Computed values

TiSnS3Se, ultrathin sheet / r²SCAN (remark: doubtful) / ionization potential: 6.45 eV
LaHf2Ir2 (space group I4/mmm), (100)-oriented surface, 6.7 Å thick film / PET-OMAD-S (machine-learned potential) / surface energy: 1.64 J/m²
CrPt5 (space group P4/mmm) / r²SCAN / density of states within about 0.2 eV of the Fermi level: 1.175 states/eV per atom / spin polarisation near the Fermi level: 36.62 % / largest spin moment on one atom: 3.001 μB
PuPt5 (space group F-43m), palladium at the platinum position (6-fold site), substituted fraction x = 1/20 / BEEF-vdW (remark: not the ground state) / density of states within about 0.4 eV of the Fermi level: 1.578 states/eV per atom / spin polarisation near the Fermi level: 55.54 % / net spin moment of the cell: 16.12 μB / largest spin moment on one atom: 4.722 μB
NbMo4Pt2Cu (space group P-4m2), neutral antisite molybdenum on the niobium sublattice, 32-atom simulation cell / HSEsol / density of states within about 0.4 eV of the Fermi level: 0.547 states/eV per atom
Nb4WMo5 (space group P4/mmm), (110)-oriented surface, 6.8 Å thick film / r2SCAN+SOC / computed band gap: 0.00 eV
HfCu2 (space group I4/mmm), (110)-oriented surface, 11.5 Å thick film / PBEsol / work function: 4.43 eV
Ta4Ru3RhGa2Al2 (space group Imm2) / HSE06 / density of states within about 0.4 eV of the Fermi level: 0.361 states/eV per atom
InGa4Al2As7 (space group R3m), neutral As vacancy (site 3 of 7), 42-atom cell, from the pure elements / SevenNet-0 (machine-learned potential) / defect formation energy: 3.37 eV
Co (space group Fm-3m), calcium at a substitutional site, substituted fraction x = 1/27 / PBEsol+DMFT / largest lasting moment of a d shell in the paramagnet: 0.757 μB / largest instantaneous moment of a d shell: 1.620 μB
V (space group Im-3m), (001)-oriented surface, 10.4 Å thick film / r2SCAN+rVV10 (remark: doubtful: a missing or small moment may come from starting with too little spin, or none) / density of states within about 0.2 eV of the Fermi level: 1.276 states/eV per atom
Zr3InC (space group C2/m) / PET-MAD-S 1.6 (machine-learned potential) / lowest optical phonon at the zone centre (negative if imaginary): 87.35 cm⁻¹
L12 Pd3Sn, zinc at the tin position, substituted fraction x = 1/8 / optB86b-vdW (remark: doubtful: it includes the strain energy of another functional's geometry) / substitution energy: 0.93 eV
Sr2CdPAs (space group Cmc2_1), (110)-oriented surface, 12.6 Å thick film / MS0 / ionization potential: 2.80 eV
Ba3Pt4Sn4 (space group I-42m) / r2SCAN+SOC / density of states within about 0.4 eV of the Fermi level: 0.585 states/eV per atom
LaRhPdGa2 (space group P4/nmm), (100)-oriented surface, 6.5 Å thick film / r²SCAN / surface energy: 1.29 J/m²
Si7C5 (space group Pm), neutral carbon vacancy defect (site 1 of 5), 48-atom simulation cell / r²SCAN / largest shift of a host atom: 1.166 Å
Mg2Pd (space group I4/mcm) / PBEsol / shear modulus (Hill average): 29.38 GPa / Young's modulus (Hill average): 76.64 GPa / elastic constant C11: 93.99 GPa / elastic constant C12: 66.75 GPa / elastic constant C13: 31.58 GPa / elastic constant C33: 140.2 GPa
NbSi7C8 (space group P-4m2), In substituting for Si (site 3 of 3), 1 in 14 / optB88-vdW / density of states within about 0.4 eV of the Fermi level: 0.211 states/eV per atom
BaNiSn (space group P2_13), (001)-oriented surface, 10.3 Å thick film / HSE06 / computed band gap: 0.00 eV
CaMnNiP2 (space group I-4m2), neutral P vacancy, 25-atom cell, from the pure elements / LDA (remark: doubtful: it includes the strain energy of another functional's geometry) / defect formation energy: 3.25 eV
cubic BaZrO3 (space group Pm-3m) / B1WC / computed widest gap near the Fermi level: 4.547 eV / computed gap between filled and empty levels: 4.547 eV [experiment: band gap = 5.3 eV (cubic perovskite)]
ZrNi4Ga (space group F-43m), neutral Zr-on-Ni antisite, 24-atom cell / r²SCAN / mean outward shift of the defect site's first shell of neighbours: 0.039 Å / largest shift of a host atom: 0.150 Å
Mg3TlInGa3 (space group C2) / PBEsol / density of states within about 0.4 eV of the Fermi level: 0.384 states/eV per atom / energy of mixing from Mg3In2Ga3 and Mg3Tl2Ga3 in the Immm structure: 3.549 meV/atom